Calculated properties

We ran RPBE//r2SCAN+rVV10 on the reaction MoO2Cl2 → MoOCl2* + O* on clean CoSi₂(111) whose top three atomic planes are Si, Co and Si, in that order (A = 1.10 nm² per cell) (remark: r2SCAN+rVV10 missed its lab check on barriers; a higher saddle may lie on the way; other bonds change too; the adsorbed molecule has a nearly broken bond) and found that its activation barrier from the adsorbed state is 0.78 eV.

We ran HSE06 on r2SCAN+rVV10 geometries on a slab model of the monoclinic HfO₂ (100) surface (P21/c, free-standing, 6 cation layers) (H₂O coverage of 4 per 27 Å² on each side) (remark: the same calculation in r2SCAN+rVV10 missed its lab check) and found that its surface energy σ (mean of both faces, relative to the crystal and free H2O at 0 K) is -0.62 J/m2 and its ΔE_ads per H₂O vs. the bare slab (exothermic if negative) is -1.037 eV.

We ran PBE0-D3(BJ) on the gas-phase reaction GaCl(OH)2 → Ga(OH)2 + Cl (remark: not checked against measurements) and found that its bond strength as the dissociation enthalpy at T = 298 K is 410.8 kJ/mol and its reaction entropy at a temperature of 298 K and a pressure of 1 bar is 133 J/(mol K).

We ran B3LYP-D4/C-PCM on the intermediate in the aqueous cleavage of the Si-O bond of Si(C3H7)(OH)2-OSiH3 (a cluster model of a low-k film or a silane's monolayer) by acid hydrolysis with H3O⁺ (3 further explicit waters, etchant at 1 mol/L, associative path; at this point: adduct) and found that its r(Si–O_leaving) is 1.843 angstrom.

We ran rev-vdW-DF2 on the reaction Ru(Me-amd)2(CO)2* → Ru(CH3NC(CH3)NCH2)(Me-amd)(CO)2* + H* on Ru/Si-terminated CsCl-type RuSi(110) (Me-amd: N,N'-dimethylacetamidinate) (remark: this method missed its lab check; no saddle, and the path may rise further) and found that its activation energy along the proposed path, from the adsorbed reactant is 0.58 eV and its maximum energy along the proposed reaction path, relative to the gas-phase reactant is -0.40 eV.

We ran B2GP-PLYP-D3(BJ)//ωB97X-D3(BJ) on the gas-phase dissociation GeMe(OMe)3 → GeMe(OMe)2 + OCH3 (remark: not checked against measurements) and found that its bond strength (BDE, 0 K) is 4.01 eV.

We ran rev-vdW-DF2 on the dissociation of adsorbed CH₃NCH₂ into adsorbed CH₃NCH and H on Mo(110) (remark: this method missed its lab check) and found that its reaction barrier measured from the adsorbed reactant is 0.35 eV and its saddle-point energy with respect to the gaseous reactant is -2.31 eV.

When the elementary step CCHCHCHCHC* → CCHCHCHCC* + H* on O-covered Ir(111) with 5.8 preadsorbed O atoms per nm² (in-plane cell area 1.03 nm²) is calculated with harmonic transition-state theory on rev-vdW-DF2 (remark: this method missed its lab check on clean surfaces' barriers; the barrier may be too high, as the path starts above the reactants' lowest state), the log10 of the forward rate coefficient in s⁻¹ at 200 °C is -4.4, the log10 of the forward rate coefficient in s⁻¹ at 300 °C is -1.4, the log10 of the forward rate coefficient in s⁻¹ at 400 °C is 0.8 and the log10 kb (s⁻¹ per site, unit coverages) at 300 °C is 1.7.

We ran transition-state theory with Eckart tunneling on PBE0-D3(BJ)//ωB97X-D3(BJ) on the gas-phase ligand exchange RuCp2 + AlCl3 → RuCpCl + AlCpCl2 (remark: not checked against measurements; in ωB97M-V at 300 °C it's limited by the products' separation, so only an upper bound) and found that its decadic logarithm of the reaction rate constant in cm³ per molecule per second at 100 °C in the high-pressure limit is -39.2, its decadic logarithm of the reaction rate constant in cm³ per molecule per second at 200 °C in the high-pressure limit is -32.1, its decadic logarithm of the reaction rate constant in cm³ per molecule per second at 300 °C in the high-pressure limit is -27.5 and its decadic logarithm of the reaction rate constant in cm³ per molecule per second at 400 °C in the high-pressure limit is -24.3.

We ran RPBE//rev-vdW-DF2 on the reaction N2H4* → 2 NH2* on Ru(0001) precovered with 11.8 O per nm² (1.02 nm² cell) (remark: not checked against measurements) and found that its ΔE of reaction with adsorbates at infinite separation is -0.52 eV.

We ran r2SCAN+rVV10 on the reaction EtSH → C2H5S* + H* (by C-H scission; EtSH = ethanethiol) on clean tungsten (110) surface (A = 1.13 nm² per cell) (remark: not checked against measurements) and found that its final-state energy with products adsorbed, relative to reactants at infinite separation is -2.41 eV.

When EtI adsorbed on amorphous Al2O3 with 7.2 OH per nm² (coverage 0.90 per nm², intact) is calculated with rev-vdW-DF2//r2SCAN+rVV10 (remark: not checked against measurements; one small patch, and a learned potential made the glass; the surface is metastable, as it has a lower form), the adsorption energy, negative when adsorption is favourable is -0.59 eV.